{"compound": "MgYAg", "space_group": "P31m", "method": "DFT-r2SCAN", "density of states within about 0.4 eV of the Fermi level [states/eV per atom]": 0.797}
{"compound": "trigonal Si2CGe(11-20) surface", "space_group": "P3m1", "system": "6.9 Å thick film", "method": "DFT-PBE", "ionization potential [eV]": 4.40}
{"compound": "tetragonal ordered SnSe0.5S0.5", "space_group": "P4/mmm", "method": "LDA (VWN)", "remark": "doubtful: it includes the strain energy of another functional's geometry", "energy of mixing from SnSe and SnS in the Fm-3m structure [meV/atom]": 13.98}
{"compound": "monoclinic NaBiO2(001) surface", "space_group": "P21/m", "system": "19.4 Å thick film", "method": "DFT-r2SCAN", "remark": "doubtful: the cells may differ in a second way, such as a distortion that only some of them made, so their differences needn't come from the stated change", "theoretical band gap [eV]": 2.36}
{"compound": "tetragonal Sr2CuO4", "space_group": "I4/mmm", "method": "DFT-PBEsol", "theoretical band gap [eV]": 0.00}
{"compound": "monoclinic Ni2Al5(100) surface", "space_group": "C2/m", "system": "13.3 Å thick film", "method": "DFT-PBEsol", "work function [eV]": 4.05}
{"compound": "SnZnSe2", "space_group": "R3m", "method": "PET-OMat-S+D3(BJ) (machine-learned potential)", "shear modulus (Hill average) [GPa]": 15.17, "Young's modulus (Hill average) [GPa]": 38.45, "elastic constant C11 [GPa]": 66.60, "elastic constant C12 [GPa]": 24.48, "elastic constant C13 [GPa]": 10.21, "elastic constant C33 [GPa]": 38.79}
{"compound": "Zr3Cu4Si2", "space_group": "P31m", "system": "Al substituting for Si, 1 in 6", "method": "DFT (LDA)", "density of states within about 0.4 eV of the Fermi level [states/eV per atom]": 0.430}
{"compound": "orthorhombic PtPdGeSi(100) surface", "space_group": "Pmn21", "system": "5.4 Å thick film", "method": "DFT (LDA)", "remark": "doubtful: it includes the strain energy of another functional's geometry", "surface energy [J/m2]": 1.52}
{"compound": "WGeSi", "space_group": "I4mm", "system": "Sn substituting for Ge, 1 in 9", "method": "MS2", "remark": "doubtful: it includes the strain energy of another functional's geometry", "substitution energy [eV]": 1.12}
{"compound": "rhombohedral Ba3Al3Si2Ge", "space_group": "R32", "method": "MACE-MPA-0 (machine-learned potential)", "transverse speed of sound in a polycrystal [km/s]": 2.744, "elastic Debye temperature [K]": 298.2}
{"compound": "rhombohedral ordered Na0.25Li0.75NbO3", "space_group": "R3", "method": "rSCAN", "remark": "doubtful", "hole mass (harmonic mean over directions) [m_e]": 2.773}
{"compound": "hexagonal ordered Hf0.5Zr0.5N", "space_group": "P-6m2", "method": "rSCAN", "remark": "doubtful: it includes the strain energy of another functional's geometry", "formation energy [eV/atom]": -1.98}
{"compound": "tetragonal ordered Ge0.5Si0.5N", "space_group": "I-42d", "method": "DFT-PBE", "density of states within about 0.4 eV of the Fermi level [states/eV per atom]": 0.096}
{"compound": "eta-AuSn4(001) surface", "space_group": "Ccce", "system": "13.1 Å thick film", "method": "DFT-PBE", "remark": "doubtful", "density of states within about 0.2 eV of the Fermi level [states/eV per atom]": 0.522}
{"compound": "hexagonal YLuO3(11-20) surface", "space_group": "P63/mmc", "system": "3.6 Å thick film", "method": "DFT-PBEsol", "electron affinity [eV]": 2.09}